First-principles data

| crystal | symmetry | system | functional | remark | Sn 3d XPS chemical shift vs. Sn on the In site (q = +1) [eV] |
|---|---|---|---|---|---|
| zincblende InP | F4̄3m | indium vacancy complexed with tin at the indium position, charge -2, atom: Sn with 4 P at 2.49 to 2.55 Å, part of the defect | PBEsol ΔSCF on r²SCAN geometries | such values missed their lab check, which had only other elements; one k-point can split like atoms by about 0.3 eV | -0.83 |